- Hg<sub>2</sub>CdSeTe<sub>2</sub> (space group Imm2, #44), lattice parameters set to Hg<sub>2</sub>ZnSeTe<sub>2</sub> values: DFT-PBEsol computed band gap 0.00 eV
- NiAs-type MoN, P = 10 GPa: DFT (r2SCAN) computed band gap 0.00 eV [measured: MoN (phase not stated) at ambient pressure: band gap 0 eV (a metal, no gap)]
- wurtzite BeSe: hybrid DFT (HSE06) computed band gap 4.10 eV [measured: BeSe (adamantine, F-43m): band gap 4.3 eV (300 K)]
- TaMo (space group P4/nmm, #129): LAK computed band gap 0.00 eV
- TiSn<sub>3</sub>S<sub>7</sub>Te (space group R3m, #160), (0001) biaxial strain, ε<sub>∥</sub> = +1.5%, ε<sub>⊥</sub> = 0: DFT-PBE (remark: doubtful: the gap is so narrow that the bands may be crossed or inverted) computed band gap 0.11 eV
- SrPbTi<sub>2</sub>O<sub>6</sub> (space group Pmm2, #25), lattice parameters set to SrPbZr<sub>2</sub>O<sub>6</sub> values: WC computed band gap 1.79 eV [measured: Pb0.5Sr0.5TiO3 (alloy): optical gap 3.55 eV (film)]
- Ge5SiN8 (space group Pm), +1% uniaxial strain along [010], other dimensions held: DFT (LDA) computed band gap 2.45 eV
- VMnZn<sub>6</sub> (space group P4/mmm, #123), (001) biaxial strain, ε<sub>∥</sub> = -2.4%, ε<sub>⊥</sub> = 0: DFT-PBEsol computed band gap 0.00 eV
- HfGeO4 (space group Cmmm): DFT (r2SCAN) computed band gap 2.03 eV
- CdHgBe<sub>3</sub>Se<sub>5</sub> (space group Imm2, #44): vdW-DF2 computed band gap 1.40 eV
- Cu<sub>4</sub>Zn<sub>4</sub>AsP<sub>3</sub> (space group P-43m, #215), under biaxial strain of +3% in the (001) plane: r2SCAN+rVV10 computed band gap 0.00 eV
- SrHg2As2 (space group P-3m1): rSCAN computed band gap 0.00 eV
- LiPb<sub>2</sub>ReO<sub>6</sub> (space group Fm-3m, #225): WC computed band gap 1.31 eV
- Ca2SbTaO6 (space group I4/m): HSEsol computed band gap 2.57 eV
- rock-salt NaF, [001], [110] shear strain component = +4.5%: DFT-PBEsol computed band gap 5.84 eV [measured: unstrained NaF (NaCl structure, Fm-3m): band gap 11.6 eV]
- ZrTi<sub>3</sub>O<sub>8</sub> (space group P2, #3), +0.8% uniaxial strain parallel to [001]: SCAN computed band gap 3.16 eV